We ran DD-PBE0 on HSE06 geometries on the complex formed by titanium substituting for aluminum and hydrogen in an interstitial position in wurtzite AlN (No. 186) (charge -1, spin 1/2, about Cs symmetry, nucleus: Al with 4 N at 1.83 to 1.91 Å, 3.17 Å from the atom with the most spin, mean of 2 alike) (remark: the isotropic part lacks core polarization) and found that its isotropic ²⁷Al hyperfine coupling a is 23.7 MHz and its axial ²⁷Al hyperfine coupling b (A∥ = a + 2b) is 1.46 MHz.
When Hf on Al's site next to Si on Al's site in theta-Al2O3 (C2/m) (charge +1, spin 1/2, on the Al site with 4 O at a mean 1.77 Å and the Al site with 6 O at a mean 1.93 Å, about Cs symmetry, nucleus: Al with 6 O at 1.81 to 2.00 Å, 3.05 Å from the atom with the most spin, mean of 2 alike) is calculated with PBEsol on HSE06 geometries (remark: this charge is never the stable one; the isotropic part lacks core polarization), the isotropic ²⁷Al hyperfine coupling a is 81.7 MHz and the axial ²⁷Al hyperfine coupling b (A∥ = a + 2b) is 1.57 MHz.